## bismuth manganese vanadium oxide BiMnVO₅ (P1̄, No. 2), 300 K
r2SCAN+U results
lattice thermal conductivity along the a axis: 3.4 W/(m K)
lattice thermal conductivity along the b axis: 3.0 W/(m K)
LTC along the c-axis: 3.5 W/(m K)

## strontium scandium chromium oxide Sr₃ScCrO₆ (R3̄c, No. 167), 300 K
r2SCAN+U results
lattice thermal conductivity along the a axis: 5.5 W/(m K)
lattice thermal conductivity along the b axis: 5.5 W/(m K)
LTC along the c-axis: 13 W/(m K)

## Ba₄SeS₃ (Cmmm, No. 65), 600 K
r2SCAN+rVV10 results
lattice thermal conductivity: 2.5 W/(m K)
isotope-pure lattice thermal conductivity (LTC): 2.5 W/(m K)
lattice thermal conductivity of a polycrystal with 100 nm grains: 1.7 W/(m K)
lattice component of thermal diffusivity: 2.1 mm²/s
volumetric heat capacity at constant volume: 1.23 MJ/(m³ K)
heat-capacity-weighted mean anharmonic linewidth relative to frequency (%): 5.3

## FeOCl (Pmmn), at 300 K
r2SCAN+U+rVV10 results
lattice thermal conductivity along the a axis: 16 W/(m K)
lattice thermal conductivity along the b axis: 12 W/(m K)
LTC along the c-axis: 1.4 W/(m K)

## strontium hafnium oxide Sr₂Hf₇O₁₆ (R3̄, No. 148), 300 K
DFT (r2SCAN) results
lattice thermal conductivity along the a axis: 5.5 W/(m K)
lattice thermal conductivity along the b axis: 5.5 W/(m K)
LTC along the c-axis: 6.6 W/(m K)

## MoTeSe (R3m), at 300 K
r2SCAN+rVV10 results
lattice thermal conductivity: 22 W/(m K)
isotope-pure lattice thermal conductivity (LTC): 24 W/(m K)
lattice thermal conductivity of a polycrystal with 100 nm grains: 10 W/(m K)
lattice component of thermal diffusivity: 13 mm²/s
volumetric heat capacity at constant volume: 1.68 MJ/(m³ K)
heat-capacity-weighted mean anharmonic linewidth relative to frequency (%): 0.37

## SrMnSn (P4/nmm), at 600 K
DFT (r2SCAN) results
lattice thermal conductivity: 1.9 W/(m K)
isotope-pure lattice thermal conductivity (LTC): 1.9 W/(m K)
lattice thermal conductivity of a polycrystal with 100 nm grains: 1.5 W/(m K)
lattice component of thermal diffusivity: 1.3 mm²/s
volumetric heat capacity at constant volume: 1.46 MJ/(m³ K)
heat-capacity-weighted mean anharmonic linewidth relative to frequency (%): 2.3

## Nd₃CuGeS₇ (P6₃, No. 173), 300 K
DFT (r2SCAN) results
lattice thermal conductivity along the a axis: 2.2 W/(m K)
lattice thermal conductivity along the b axis: 2.2 W/(m K)
LTC along the c-axis: 2.9 W/(m K)

## BaSi₂P₂ (P4₂mc, No. 105), 300 K
DFT (r2SCAN) results
lattice thermal conductivity: 3.4 W/(m K)
isotope-pure lattice thermal conductivity (LTC): 3.4 W/(m K)
lattice thermal conductivity of a polycrystal with 100 nm grains: 1.6 W/(m K)
lattice component of thermal diffusivity: 2.2 mm²/s
volumetric heat capacity at constant volume: 1.52 MJ/(m³ K)
heat-capacity-weighted mean anharmonic linewidth relative to frequency (%): 1.2

## strontium calcium titanium sulfide Sr₃Ca₃TiS₈ (R3̄m, No. 166), 300 K
r2SCAN+rVV10 results
lattice thermal conductivity along the a axis: 3.5 W/(m K)
lattice thermal conductivity along the b axis: 3.5 W/(m K)
LTC along the c-axis: 4.7 W/(m K)

## indium niobate (InNbO₄) (C2/m, No. 12), 300 K
DFT (r2SCAN) results
lattice thermal conductivity: 6.6 W/(m K)
isotope-pure lattice thermal conductivity (LTC): 6.6 W/(m K)
lattice thermal conductivity of a polycrystal with 100 nm grains: 4.4 W/(m K)
lattice component of thermal diffusivity: 3.0 mm²/s
volumetric heat capacity at constant volume: 2.22 MJ/(m³ K)
heat-capacity-weighted mean anharmonic linewidth relative to frequency (%): 2.6

## Cd3ZnTe4 (I-42m), at 300 K
r2SCAN+rVV10 results
lattice thermal conductivity: 4.2 W/(m K)
isotope-pure lattice thermal conductivity (LTC): 4.3 W/(m K)
lattice thermal conductivity of a polycrystal with 100 nm grains: 2.0 W/(m K)
lattice component of thermal diffusivity: 3.4 mm²/s
volumetric heat capacity at constant volume: 1.23 MJ/(m³ K)
heat-capacity-weighted mean anharmonic linewidth relative to frequency (%): 2.0

## NiSi(BO₃)₂ (R3̄, No. 148), 600 K
r2SCAN+U results
lattice thermal conductivity along the a axis: 12 W/(m K)
lattice thermal conductivity along the b axis: 12 W/(m K)
LTC along the c-axis: 8.6 W/(m K)

## YNMO (Y₂NiMnO₆) (P2₁/c, No. 14), 300 K
r2SCAN+U results
lattice thermal conductivity along the a axis: 7.3 W/(m K)
lattice thermal conductivity along the b axis: 7.2 W/(m K)
LTC along the c-axis: 7.6 W/(m K)

## MgIn2TiO6 (R3), at 600 K
DFT (r2SCAN) results
lattice thermal conductivity: 4.0 W/(m K)
isotope-pure lattice thermal conductivity (LTC): 4.0 W/(m K)
lattice thermal conductivity of a polycrystal with 100 nm grains: 2.9 W/(m K)
lattice component of thermal diffusivity: 1.2 mm²/s
volumetric heat capacity at constant volume: 3.38 MJ/(m³ K)
heat-capacity-weighted mean anharmonic linewidth relative to frequency (%): 4.8

## Na2CoS2 (Ibam), at 300 K
DFT (r2SCAN) results
lattice thermal conductivity: 1.7 W/(m K)
isotope-pure lattice thermal conductivity (LTC): 1.7 W/(m K)
lattice thermal conductivity of a polycrystal with 100 nm grains: 1.4 W/(m K)
lattice component of thermal diffusivity: 0.91 mm²/s
volumetric heat capacity at constant volume: 1.91 MJ/(m³ K)
heat-capacity-weighted mean anharmonic linewidth relative to frequency (%): 4.4